Calculated properties

Compound  Space group  Case  Functional  Remark  μ<sub>e</sub> ⊥ c (tetragonal, trigonal or hexagonal) [cm² V⁻¹ s⁻¹]  n-type weighted mobility μ<sub>n</sub>(m<sub>d</sub>*/m<sub>0</sub>)^(3/2) [cm² V⁻¹ s⁻¹]  Electron transport lifetime τ<sub>tr</sub> [fs]  Ambipolar mobility [cm² V⁻¹ s⁻¹]
ZnGa<sub>2</sub>GeAs<sub>4</sub>  I-42m  carriers: both  PBEsol, with HSE06's band energies  not converged  9300  240  500  1127